Calculated properties

| crystal | space group | system | method | remark | result |
|---|---|---|---|---|---|
| Sr2RuCuO6 | I4/m | (100) surface, 10.5 Å film | r2SCAN | doubtful | work function Φ 5.47 eV |
| trigonal Ti₄Sn₂CP | P-3m1, #164 | silicon substitutional on carbon, substituted fraction x = 1/4 | TM | doubtful: it includes the strain energy of another functional's geometry | ΔE_sub 1.91 eV |
| cubic Ca₃TlN | Pm-3m, #221 | lead substitutional on calcium, substituted fraction x = 1/24 | r²SCAN+SOC | doubtful: it includes the strain energy of another functional's geometry | ΔE_sub 1.46 eV |
| monoclinic Pt₂Ni₅(0 0 1) surface | C2/m, #12 | 11.3 Å thick film | HSE06 | doubtful: the cells may be in different spin or electronic states, so their differences needn't come from the stated change | density of electronic states g(E) within roughly 0.2 eV on either side of the Fermi level 0.287 states/eV per atom; spin polarisation near the Fermi level -17.81 %; maximum site-projected spin moment 1.200 μ_B |
| Hf2TiSe4Te2 | Cm | sheet, 2 layers | rev-vdW-DF2 | - | work function Φ 5.22 eV |
| monoclinic Tl₅HgNb₂S₈ | C2, #5 | small pair separation | PBEsol | - | closest separation of the Hg atom pair 4.157 angstrom |
| hexagonal SrNb₆Sn₆ | P6/mmm, #191 | neutral strontium antisite on the tin site (site 3 of 3), 26-site supercell, all Δμ = 0 relative to the elemental phases | r2SCAN | - | energy of formation 1.10 eV |
| SnPtTa4Te12 | P-1 | - | rev-vdW-DF2 | - | density of electronic states g(E) within roughly 0.4 eV on either side of the Fermi level 0.519 states/eV per atom; energy of mixing ΔE_mix (reference states: PtTa₂Te₆ and SnTa₂Te₆, both in space group C2/m) 8.204 meV per atom |